| Compound | System | Method | Remark | Core-level Zn 2p binding-energy shift (relative to its element's mean in the defect-free film) [eV] |
|---|---|---|---|---|
| a-InGaZnO4 (cooling rate 3 K/ps) | Zn atom (neighbours O at 1.80, 1.85 and 1.99 Å; nearest metal Zn at 2.85 Å; 2.4 Å from the defect) at an O vacancy (charge +2; the missing O was bonded to 2 In, 1 Ga and 1 Zn; nearest metals In at 2.3 Å, Zn at 2.4 Å, In at 2.4 Å, Ga at 2.7 Å and Zn at 3.2 Å) | r²SCAN ΔSCF | not checked against measurements; a learned potential made the glass; without the cell's charged background, about 0.2 eV higher per unit of positive charge | 1.09 |